DFT-PBEsol gives orthorhombic Sc₅Te₂(1 5 1) surface in Cmcm a surface energy σ of 1.05 J m⁻².